crystal	symmetry	case	experiment	functional	result
hexagonal Ni$_2$Ge (dinickel germanide)	P6$_3$/mmc	-	a = 3.96 Å (NiAs type)	PBEsol	lattice constant a 3.977 Å; lattice constant c 5.018 Å; density 9.183 g/cm³; mean distance to the nearest neighbour 2.367 Å
PtSnZr$_2$S$_8$	-	two-dimensional structure	-	PW91	electron affinity 5.3 eV
HfZrGe2O8	I-4	on the lattice of HfZrSi2O8	-	PBEsol+U	mean electron effective mass 0.86 m_e
trigonal MoSeTe	P3m1	+1.5% isotropic strain within the (0001) plane	-	PBE+D3(BJ)	strain normal to the (0001) plane -0.635 %
GeBi2Te4	-	sheet, +3% biaxial strain in its plane	-	HSE06	computed smallest direct gap 0.659 eV
orthorhombic Ti$_2$SiGe	Pmmm	+0.5% isotropic strain within the (001) plane	-	PBE	density of states within about 0.2 eV of the Fermi level 0.611 states/eV per atom; energy relative to the unstrained cell 0.457 meV/atom; mean in-plane stress, positive in tension 0.887 GPa
magnesium metasilicate ilmenite	-	-1.5% isotropic strain within the (0001) plane	unstrained MgSiO3 (enstatite, Pbca): band gap 8.8 eV (300 K, normal-incidence specular reflectance)	HSE06@PBE	computed band gap 8.5 eV
tetragonal TiHfC$_2$	P4/mmm	-	-	PBEsol	elastic constant C33 549.9 GPa; elastic constant C44 172.8 GPa; Poisson's ratio (Hill average) 0.204; longitudinal speed of sound in a polycrystal 7.375 km/s; transverse speed of sound in a polycrystal 4.497 km/s; elastic Debye temperature 661.4 K